Computed values

TlGeBrF2 (P21/m) | r2SCAN+rVV10 | formation energy -1.68 eV/atom